Calculated properties

Crystal & Case & Method & Remark & Result \\
\hline
monoclinic ZrO$_2$ (P21/c) alloyed with Sn at 3.12% of the metal sites & stress-free, one quasi-random Zr31SnO64 cell & r2SCAN & - & ε$_r$^S (static, mean) 20.0; lowest principal static κ at fixed strain 16.5; intermediate principal low-frequency dielectric constant at constant strain, ionic plus electronic 20.9; largest principal static dielectric constant at fixed strain 22.7 \\
Ga-doped monoclinic Hf$_{0.5}$Zr$_{0.5}$O$_2$ (P21/c) with Ga on 12.5% of cation sites and charge-compensating vacancies on 3.12% of O sites & clamped to the polar phase's (001) plane at +2% biaxial strain, in its own lowest orientation, one quasi-random Hf14Zr14Ga4O62 cell & r2SCAN & not checked against measurements & ε$_r$^S (static, mean) 18.5; clamped out-of-plane static permittivity, with the long and twofold axes both in the film plane 20.3; mean electronic dielectric constant 4.56; lowest principal static κ at fixed strain 16.5; intermediate principal low-frequency dielectric constant at constant strain, ionic plus electronic 18.5; largest principal static dielectric constant at fixed strain 20.4 \\
tetragonal (P42/nmc) Hf0.5Zr0.5O2 with Ba on 3.12% of the cation sites and compensating vacancies on 1.56% of the O sites & clamped to the polar phase's (001) plane at +1% biaxial strain, in its own lowest orientation, one quasi-random Zr16Hf15BaO63 cell & LDA & the same calculation in r2SCAN+rVV10 missed its lab check; the tetragonal cell is distorted, and is tetragonal only on average & ε$_r$^S (static, mean) 34.9; out-of-plane static dielectric constant (constant strain, c axis in plane) 38.0; lowest principal static κ at fixed strain 27.8; intermediate principal low-frequency dielectric constant at constant strain, ionic plus electronic 38.1; largest principal static dielectric constant at fixed strain 38.7 \\
monoclinic HfO$_2$ (P21/c) alloyed with Ti at 12.5% of the metal sites & clamped to the polar phase's (111) plane at +2% biaxial strain, in its own lowest orientation, one quasi-random Hf28Ti4O64 cell & r2SCAN+rVV10 & not checked against measurements & ε$_r$^S (static, mean) 21.3; static permittivity normal to the film at fixed strain, with its long axis at about 55° to the film's normal, its twofold axis at about 55° to the film's normal and the normal within its obtuse angle 23.0; mean electronic dielectric constant 4.99; lowest principal static κ at fixed strain 16.6; intermediate principal low-frequency dielectric constant at constant strain, ionic plus electronic 23.5; largest principal static dielectric constant at fixed strain 23.9 \\
periodic (110) heterostructure of rutile-structured TiO$_2$ and GeO$_2$ & 2 and 1 cation planes in turn, stress-free, space group Cmmm, the ideal rutile cell's axes a ≤ b, single domain at 0 K and fixed strain & PBEsol & the same calculation in r2SCAN+rVV10 missed its lab check; undoped rutile TiO2 comes out much too soft & average static dielectric constant 211; out-of-plane ε$_s$ 43.0; static dielectric constant ε$_0$ in the a direction 67.3; static dielectric tensor component ε$_{bb}$ 67.3; static dielectric tensor component ε$_{cc}$ 499 \\
P42/nmc tetragonal HfO$_2$ containing 6.25% titanium on the metal sites & clamped to the polar phase's (111) plane at +1% biaxial strain, in its own lowest orientation, one quasi-random Hf30Ti2O64 cell & r2SCAN+rVV10 & this method missed its lab check; the tetragonal cell is distorted, and is tetragonal only on average & ε$_r$^S (static, mean) 56.0; static relative permittivity perpendicular to the film plane, strain held fixed, 4-fold axis inclined about 55° to the normal 61.8; lowest principal static κ at fixed strain 18.2; intermediate principal low-frequency dielectric constant at constant strain, ionic plus electronic 49.1; largest principal static dielectric constant at fixed strain 100.6 \\
P21/c monoclinic phase of Hf$_{0.5}$Zr$_{0.5}$O$_2$ with Lu dopants on 6.25% of cation sites and Ta co-dopants on 6.25% & stress-free, one quasi-random Hf14Zr14Lu2Ta2O64 cell & LDA & - & ε$_r$^S (static, mean) 18.7; lowest principal static κ at fixed strain 15.2; intermediate principal low-frequency dielectric constant at constant strain, ionic plus electronic 19.6; largest principal static dielectric constant at fixed strain 21.5 \\
polar orthorhombic (Pca21) Hf0.5Zr0.5O2 with Mn on 3.12% of the cation sites and compensating vacancies on 1.56% of the O sites & stress-free, one quasi-random Zr16Hf15MnO63 cell & PBEsol & - & ε$_r$^S (static, mean) 24.3; static dielectric constant for E ∥ a (long axis), clamped cell 21.2; ε$_{22}$(0), electronic plus ionic, at fixed strain 26.1; κ along the polar axis c (static, fixed strain) 25.5 \\
monoclinic P21/c phase of Hf$_{0.5}$Zr$_{0.5}$O$_2$ with 6.25 cat.% Y, a compensating O-vacancy site fraction of 1.56% and an uncompensated one of 3.12% & stress-free, one quasi-random Hf15Zr15Y2O61 cell & PBEsol & not checked against measurements; the gap is narrow, which makes responses unsure; only r2SCAN+rVV10 found the lowest electronic state & ε$_r$^S (static, mean) 20.6; mean electronic dielectric constant 5.71; lowest principal static κ at fixed strain 18.5; intermediate principal low-frequency dielectric constant at constant strain, ionic plus electronic 21.1; largest principal static dielectric constant at fixed strain 22.1 \\
Ti-substituted Pca2₁ HfO$_2$, 18.8% of cation sites & stress-free, one quasi-random Hf26Ti6O64 cell & HSE06 & - & ε$_r$^S (static, mean) 28.8; static dielectric constant for E ∥ a (long axis), clamped cell 22.0; ε$_{22}$(0), electronic plus ionic, at fixed strain 30.8; κ along the polar axis c (static, fixed strain) 33.6 \\
monoclinic P21/c phase of Hf$_{0.5}$Zr$_{0.5}$O$_2$ with 6.25 cat.% Ge and an uncompensated O-vacancy site fraction of 1.56% & stress-free, one quasi-random Hf15Zr15Ge2O63 cell & LDA & not checked against measurements & ε$_r$^S (static, mean) 18.5; mean electronic dielectric constant 5.20; lowest principal static κ at fixed strain 15.7; intermediate principal low-frequency dielectric constant at constant strain, ionic plus electronic 19.0; largest principal static dielectric constant at fixed strain 20.9 \\
Te-substituted anatase TiO$_2$ (4 Te on Ti sites per 8 formula units) & one quasi-random cell, stress-free, space group P1, the ideal anatase cell's axes a ≤ b, single domain at 0 K and fixed strain & r2SCAN+rVV10 with PBEsol's Born charges and ε∞ & this method missed its lab check; the anatase cell is partly reconstructed; functionals give different forms of the anatase cell; the cell is polar, so this may be a frozen ferroelectric's response & average static dielectric constant 30.5; static dielectric constant ε$_0$ in the a direction 27.6; static dielectric tensor component ε$_{bb}$ 28.2; static dielectric tensor component ε$_{cc}$ 35.7 \\
tetragonal (P42/nmc) ZrO2 with La on 3.12% of the cation sites, Al on 3.12% of the cation sites and compensating vacancies on 1.56% of the O sites & stress-free, one quasi-random Zr30LaAlO63 cell & PBEsol & the same calculation in r2SCAN+rVV10 missed its lab check & ε$_r$^S (static, mean) 46.8; lowest principal static κ at fixed strain 22.9; intermediate principal low-frequency dielectric constant at constant strain, ionic plus electronic 51.7; largest principal static dielectric constant at fixed strain 65.8 \\
polar orthorhombic (space group No. 29) ZrO$_2$ with Ge on 3.12% of cation sites and uncompensated V_O on 1.56% of the O sublattice & stress-free, one quasi-random Zr31GeO63 cell & HSE06 & not checked against measurements & ε$_r$^S (static, mean) 25.0; mean electronic dielectric constant 4.71; static dielectric constant for E ∥ a (long axis), clamped cell 21.9; ε$_{22}$(0), electronic plus ionic, at fixed strain 26.2; κ along the polar axis c (static, fixed strain) 26.9 \\
monoclinic (P21/c) Hf0.5Zr0.5O2 with S on 6.25% of the anion sites & stress-free, one quasi-random Hf16Zr16O60S4 cell & r2SCAN & - & ε$_r$^S (static, mean) 21.4; lowest principal static κ at fixed strain 18.0; intermediate principal low-frequency dielectric constant at constant strain, ionic plus electronic 22.1; largest principal static dielectric constant at fixed strain 24.0 \\
perovskite SrHfO3 with 1 Y for Hf and 1 interstitial H in 8 formula units & lowest arrangement found, stress-free, space group P1, pseudocubic axes a ≤ b ≤ c, single domain at 0 K and fixed strain & LDA & the same calculation in r2SCAN+rVV10 missed its lab check & average static dielectric constant 28.2; static dielectric constant ε$_0$ in the a direction 27.8; static dielectric tensor component ε$_{bb}$ 27.5; static dielectric tensor component ε$_{cc}$ 29.3 \\
t-ZrO$_2$:Sm (P42/nmc) with 18.8% Sm on the cation sublattice and 4.69% charge-compensating V_O on the O sublattice & stress-free, one quasi-random Zr26Sm6O61 cell & HSE06 & the same calculation in r2SCAN+rVV10 missed its lab check; the tetragonal cell is distorted, and is tetragonal only on average; the cell is held, and may deform if free; nearer to cubic than to tetragonal & ε$_r$^S (static, mean) 33.0; lowest principal static κ at fixed strain 29.3; intermediate principal low-frequency dielectric constant at constant strain, ionic plus electronic 33.1; largest principal static dielectric constant at fixed strain 36.5 \\
rutile TiO$_2$ supercell (8 formula units) with 1 Zr substituting for Ti & (110) film clamped to the lattice of RuO2, space group P1, the ideal rutile cell's axes a ≤ b, single domain at 0 K and fixed strain & PBEsol & the same calculation in r2SCAN+rVV10 missed its lab check; a very soft mode makes the permittivity uncertain normal to the film; functionals give different space groups; for one orientation of the dopants; the cell is polar, so this may be a frozen ferroelectric's response; undoped rutile TiO2 comes out much too soft & average static dielectric constant 530; static dielectric constant ε$_s$ normal to the film plane 277; static dielectric constant ε$_0$ in the a direction 187; static dielectric tensor component ε$_{bb}$ 307; static dielectric tensor component ε$_{cc}$ 1110 \\
Ga-doped monoclinic Hf$_{0.5}$Zr$_{0.5}$O$_2$ (P21/c) with Ga on 6.25% of cation sites and charge-compensating vacancies on 1.56% of O sites & clamped to the polar phase's (001) plane at 0% biaxial strain, in its own lowest orientation, one quasi-random Hf15Zr15Ga2O63 cell & r2SCAN+rVV10 & not checked against measurements & ε$_r$^S (static, mean) 18.5; static permittivity normal to the film at fixed strain, with its long axis along the film's normal and its twofold axis in the film's plane 15.9; mean electronic dielectric constant 4.70; lowest principal static κ at fixed strain 15.5; intermediate principal low-frequency dielectric constant at constant strain, ionic plus electronic 19.8; largest principal static dielectric constant at fixed strain 20.3 \\
monoclinic HfO$_2$ (P21/c) alloyed with C at 12.5% of the metal sites & stress-free, one quasi-random Hf28C4O64 cell & PBEsol & - & ε$_r$^S (static, mean) 16.7; lowest principal static κ at fixed strain 14.8; intermediate principal low-frequency dielectric constant at constant strain, ionic plus electronic 16.8; largest principal static dielectric constant at fixed strain 18.5 \\
P42/nmc-phase ZrO$_2$ with 6.25% Si on the cation sublattice, dopants filling neighbouring cation planes one by one, the planes normal to the c axis of the polar phase & stress-free, Zr30Si2O64 cell & PBEsol & the same calculation in r2SCAN+rVV10 missed its lab check & ε$_r$^S (static, mean) 39.9; lowest principal static κ at fixed strain 23.7; intermediate principal low-frequency dielectric constant at constant strain, ionic plus electronic 45.6; largest principal static dielectric constant at fixed strain 50.5 \\
monoclinic (P21/c) ZrO$_2$ with Nb on 12.5% of cation sites and N on 6.25% of anion sites & stress-free, one quasi-random Zr28Nb4O60N4 cell & HSE06 & - & ε$_r$^S (static, mean) 21.5; lowest principal static κ at fixed strain 17.2; intermediate principal low-frequency dielectric constant at constant strain, ionic plus electronic 22.9; largest principal static dielectric constant at fixed strain 24.5 \\
polar o-Hf$_{0.5}$Zr$_{0.5}$O$_2$ with 3.12% of the cations replaced by Sr and 1.56% of the O sites left vacant as compensation & (001) film at +3% biaxial strain, one quasi-random Zr16Hf15SrO63 cell & LDA & not checked against measurements & ε$_r$^S (static, mean) 26.7; film k value (static, out-of-plane, fixed strain) 27.2; mean electronic dielectric constant 5.26; static dielectric constant for E ∥ a (long axis), clamped cell 22.5; ε$_{22}$(0), electronic plus ionic, at fixed strain 30.6; κ along the polar axis c (static, fixed strain) 27.2 \\
polar o-phase of HfO$_2$ (space group Pca2_1) doped with V at 12.5% of cation sites and charge-balanced by vacancies on 3.12% of cation sites & stress-free, one quasi-random Hf27V4O64 cell & r2SCAN+rVV10 & - & ε$_r$^S (static, mean) 25.5; static dielectric constant for E ∥ a (long axis), clamped cell 21.9; ε$_{22}$(0), electronic plus ionic, at fixed strain 26.3; κ along the polar axis c (static, fixed strain) 28.4 \\
tetragonal (P42/nmc) Hf0.5Zr0.5O2 with Dy on 6.25% of the cation sites and compensating vacancies on 1.56% of the O sites & stress-free, one quasi-random Hf15Zr15Dy2O63 cell & HSE06 & the same calculation in r2SCAN+rVV10 missed its lab check & ε$_r$^S (static, mean) 51.2; lowest principal static κ at fixed strain 20.9; intermediate principal low-frequency dielectric constant at constant strain, ionic plus electronic 60.2; largest principal static dielectric constant at fixed strain 72.6 \\
Y-substituted rutile TiO$_2$ (12-f.u. supercell, 2 Y_Ti, 1 oxygen vacancy) & lowest arrangement found, stress-free, space group P1, the ideal rutile cell's axes a ≤ b, single domain at 0 K and fixed strain & LDA & the same calculation in r2SCAN+rVV10 missed its lab check; the rutile cell can't hold a distortion that may lower it; a very soft mode makes the permittivity uncertain along one axis; functionals disagree on whether it's polar; the soft mode is very sensitive to the pseudopotentials; the cell is polar, so this may be a frozen ferroelectric's response; undoped rutile TiO2 comes out much too soft & average static dielectric constant 55.9; static dielectric constant ε$_0$ in the a direction 40.4; static dielectric tensor component ε$_{bb}$ 50.3; static dielectric tensor component ε$_{cc}$ 76.9 \\
P42/nmc tetragonal Hf$_{0.5}$Zr$_{0.5}$O$_2$ containing 18.8% titanium on the metal sites & stress-free, one quasi-random Hf13Zr13Ti6O64 cell & LDA & the same calculation in r2SCAN+rVV10 missed its lab check; the tetragonal cell is distorted, and is tetragonal only on average; the cell is held, and may deform if free & ε$_r$^S (static, mean) 40.3; lowest principal static κ at fixed strain 20.8; intermediate principal low-frequency dielectric constant at constant strain, ionic plus electronic 41.2; largest principal static dielectric constant at fixed strain 59.1 \\
Pca2_1 HfO$_2$:(Al,Gd) with 3.12% Al and 3.12% Gd on the cation sublattice and 1.56% charge-compensating V_O on the O sublattice & stress-free, one quasi-random Hf30AlGdO63 cell & PBEsol & - & ε$_r$^S (static, mean) 22.5; static dielectric constant for E ∥ a (long axis), clamped cell 19.5; ε$_{22}$(0), electronic plus ionic, at fixed strain 24.6; κ along the polar axis c (static, fixed strain) 23.4 \\
t-ZrO$_2$:B (P42/nmc) with 6.25% B on the cation sublattice and 1.56% charge-compensating V_O on the O sublattice & stress-free, one quasi-random Zr30B2O63 cell & PBEsol & the same calculation in r2SCAN+rVV10 missed its lab check; the tetragonal cell is distorted, and is tetragonal only on average & ε$_r$^S (static, mean) 32.0; lowest principal static κ at fixed strain 27.7; intermediate principal low-frequency dielectric constant at constant strain, ionic plus electronic 31.0; largest principal static dielectric constant at fixed strain 37.2 \\
polar o-HfO$_2$ with 6.25% of the cations replaced by Er and 1.56% of the O sites left vacant as compensation & (001) film at 0% biaxial strain, one quasi-random Hf30Er2O63 cell & LDA & not checked against measurements & ε$_r$^S (static, mean) 21.1; film k value (static, out-of-plane, fixed strain) 21.6; mean electronic dielectric constant 5.09; static dielectric constant for E ∥ a (long axis), clamped cell 18.8; ε$_{22}$(0), electronic plus ionic, at fixed strain 22.8; κ along the polar axis c (static, fixed strain) 21.6 \\
HfO$_2$, polar orthorhombic phase (Pca21) & (101) film at +3% biaxial strain & PBEsol & not checked against measurements & ε$_r$^S (static, mean) 27.3; film k value (static, out-of-plane, fixed strain) 23.3; mean electronic dielectric constant 5.12; static dielectric constant for E ∥ a (long axis), clamped cell 21.3; ε$_{22}$(0), electronic plus ionic, at fixed strain 31.5; κ along the polar axis c (static, fixed strain) 29.1 \\
monoclinic P21/c phase of ZrO$_2$ with 12.5% of its cations replaced by cerium atoms grouped on neighbouring sites & stress-free, Zr28Ce4O64 cell & PBEsol & - & ε$_r$^S (static, mean) 22.4; lowest principal static κ at fixed strain 19.0; intermediate principal low-frequency dielectric constant at constant strain, ionic plus electronic 23.0; largest principal static dielectric constant at fixed strain 25.3 \\